Calculated properties

(100) Fe$_8$Ni surface (space group I4/mmm, no. 139), 8.4 Å thin film | r²SCAN | DOS near E$_F$ (about ±0.2 eV) 0.895 states/eV per atom | spin polarisation near the Fermi level -70.74 % | max. atomic spin moment m$_s$ 3.239 μB